DFT results

crystal  space group  case  method  remark  result
MoTiC  R3m, no. 160  S_C center (site 2 of 2), 1 in 8  MS-PBEl  -  DOS near EF (about ±0.4 eV) 0.688 states/eV per atom
Al4Cu2AsPSe4  C222, no. 21  -  PBEsol  doubtful: it relaxed to a cell whose proportions differ from the given one's by over 8%  electron effective mass m* 0.18 m_e
BiCuCaBaO5  P4mm, no. 99  neutral Ca_Ba center, 36-atom cell  SCAN+rVV10  -  DOS near EF (about ±0.4 eV) 0.211 states/eV per atom; net spin magnetic moment per cell 0.008 μB; largest atomic spin magnetic moment 0.003 μB
MoZrTi2Se8  C2/m, no. 12  -  r2SCAN  doubtful: it includes the strain energy of another functional's geometry  formation energy per atom -1.1 eV per atom